Computed values

formula, symmetry, functional, remark, bulk modulus B_0 [GPa]
tetragonal CuPdAs, P4/nmm, PET-MAD-S 1.6 (machine-learned potential), doubtful: the cell is unstable against strain in DFT, 130
cubic Mg3ZnSi2, Pn-3m, BEEF-vdW, -, 56